Calculated properties

Crystal, Case, Method, Remark, Result
the aqueous cleavage of the Si-N bond of Si(NH2)F2-N(SiH3)2 (a cluster model of silicon nitride) by HF, "3 further explicit waters, etchant at 1 mol/L, associative path", ωB97M-V/C-PCM//B3LYP-D4, this method missed its lab check, "ΔG(INT3, adduct) vs. separated reactants at 25 °C -59.9 kJ mol⁻¹; ΔG(TS4) vs. separated reactants (Si–N cleavage, 25 °C) -39.3 kJ mol⁻¹; G_rel of the product complex (25 °C, reference: infinitely separated reactants) -68.5 kJ mol⁻¹"
gas-phase DI process e⁻ + TeH(NCO) → 2e⁻ + TeH⁺ + NCO, -, PBE0-D3(BJ)//ωB97X-D3(BJ), not checked against measurements, thermodynamic threshold energy at 0 K 11.48 eV
amorphous 1:4:1 indium-gallium-zinc oxide, "O atom (bonded to 1 In, 2 Ga and 1 Zn; 3.49 Å from the defect) at interstitial H (charge +1; as a hydroxyl; nearest metals Ga at 2.5 Å, In at 2.7 Å, Ga at 2.8 Å, In at 3.1 Å and Ga at 3.2 Å)", HSE06 on r2SCAN geometries, such values missed their lab check; a learned potential made the glass, nuclear quadrupole coupling constant C_Q of ¹⁷O -3.48 MHz
amorphous InGaZnO4 (cooled at 270 K/ps), "10 non-hydroxyl O atoms (those within 4 Å of the defect) at interstitial H (charge +1; as a hydroxyl; nearest metals Ga at 2.4 Å, Zn at 2.4 Å, Zn at 2.6 Å, Zn at 2.9 Å and Zn at 3.2 Å)", r2SCAN meta-GGA, "not checked against measurements; a learned potential made the glass; without the cell's charged background, about 0.2 eV higher per unit of positive charge", mean initial-state ΔEB(O 1s) relative to the same atoms with no defect 0.12 eV
NiAs-type PtSb, geometry optimized at the r²SCAN level, r2SCAN + SOC + Boltzmann transport with a constant mean free path, not checked against measurements, "orbital contribution to the transverse MR ratio (3-axis avg., B·λ = 100 T·nm) 1.6 %; orbital contribution to the transverse MR ratio (3-axis avg., B·λ = 1000 T·nm) 48 %; orbital Δρ/ρ (B ∥ I, three-axis average, Bℓ = 100 T nm) 0.44 %; orbital Δρ/ρ (B ∥ I, three-axis average, Bℓ = 1000 T nm) 10 %"
gaseous BH2N(C(CH3)(NCH3))(CH3), -, PBE0-D3(BJ), -, C-C distance 1.48 Å
bare TiN(100), "ordered monolayer of the carboxylic acid C9H18O2 (R-COOH → RCOO* + ½ H2, R = octyl), 3.74 molecules per nm², 1 per cell", BEEF-vdW on rev-vdW-DF2 geometries, not checked against measurements, grafting energy per molecule from the vapour onto the ungrafted surface (favourable when negative) -2.63 eV; work function of the bare surface 3.15 eV
polar o-phase (Pca21) Hf0.5Zr0.5O2 (111) layer between two grounded V-terminated VN (111) contacts, "ordered alloy, 6 cation layers thick, VN (NaCl structure) strained to the film's in-plane lattice, single-domain state, abrupt interfaces, polarization zero at cubic fluorite", PBEsol on r2SCAN+rVV10 geometries, the same calculation in HSE06 missed its lab check; the electrode is strained by up to 6.9%; an electrode reconstructed, Φn (P pointing away from the interface) 0.91 eV; electron injection barrier at the electrode to which the polarization points 0.81 eV; hole Schottky barrier height with polarization pointing away from the interface 3.14 eV; Schottky barrier for holes ΦBp (P toward the contact) 3.23 eV
two-atom system of uncharged Ca and Bi in free space, "most stable electronic state found, E = 0 for the dissociated atoms", scalar-relativistic CCSD(T), "not checked against measurements; lacks spin-orbit coupling, which matters here; less sure, as one determinant describes the pair poorly", energy relative to the separated atoms at R = 2.4 Å 0.906 eV; energy relative to the separated atoms at R = 2.6 Å 0.006 eV
AbA-CaC-AcA-stacked MoSe2/WSe2/WSe2 heterotrilayer (bottom layer first), "stacking sequence read from the bottom up, capital letters denote anions, lattice-matched by strain", rev-vdW-DF2 with spin-orbit coupling, not checked against measurements, wavefunction weight on layer 2 from the bottom at the conduction band edge Ec 49 %; wavefunction weight on layer 3 from the bottom at the conduction band edge Ec 12 %
nonpolar o-phase (Pbcn) ZrO2 (011) film with 7 layers of metal ions and vacuum on both sides, "indices based on a 5.0 × 5.6 × 5.2 Å unit cell, bare surfaces", r2SCAN+rVV10, "not checked against measurements; the Pbcn crystal isn't quite a minimum; the film left that phase as it relaxed, and what it became depends on the search", "cation layer 1–2 spacing (surface layer = 1, avg. of both sides) 1.482 Å; cation layer 2–3 spacing (surface layer = 1, avg. of both sides) 1.951 Å; cation layer 3–4 spacing (surface layer = 1, avg. of both sides) 1.782 Å"
unmodified copper (100), "ordered monolayer of the phosphonic acid C4H11O3P (R-PO(OH)2 → RPO3* + H2, R = butyl), Γ = 5.26 molecules nm⁻², 2/cell", BEEF-vdW on rev-vdW-DF2 geometries, this kind of calculation missed its lab check; such changes were mostly too negative, work function change upon coating 0.62 eV
S vacancy near the interface of amorphous HfO2 on monolayer MoS2, "1.5 Å into the monolayer MoS2 from interface 1, total charge 0, reaction: the S vacancy + H2 → 2 H on its cations", HSE06+D3(BJ), one path at one site in one model; not checked against measurements, formation energy of the initial state from the neutral site and gas-phase H2 0.09 eV; final-state energy relative to the isolated neutral site and gas-phase H2 -0.59 eV
alpha-quartz silicon(IV) oxide, "Mg_Si-Al_Si, in the q = -1 charge state", r2SCAN meta-GGA, such values missed their lab check, initial-state Si 2p core-level binding energy shift relative to the pristine crystal for an atom 4.6 Å from the defect center -1.56 eV; initial-state O 1s core-level binding energy shift relative to the pristine crystal for an atom 4.6 Å from the defect center -0.93 eV
dissociation of adsorbed cyclo[C(CH3)CH2CH2CH2CH] into cyclo[C(CH3)CH2CH2CHCH]* and H* on Ir(111), -, rev-vdW-DF2, this method missed its lab check, "intrinsic activation energy of the surface step, from the adsorbed reactant 0.44 eV; ETS − E(gas-phase reactant) -0.99 eV"
the aqueous cleavage of the Si-C bond of SiF3-CH(SiH3)2 (a cluster model of SiC or SiCO) by HF2⁻, "3 further explicit waters, etchant at 1 mol/L, associative path", PBE0-D3(BJ)/SMD//B3LYP-D4, this method missed its lab check, activation free energy at 25 °C (largest rise from the reactants or any earlier minimum) 106.4 kJ mol⁻¹; log10 of the reaction rate per bond in 1/s from the Eyring equation at 25 °C with 1 M etchant -5.8